Calculated properties

NaSbP2S6 (P21) was studied in r2SCAN+rVV10, where its enthalpy of formation equals -0.53 eV/atom.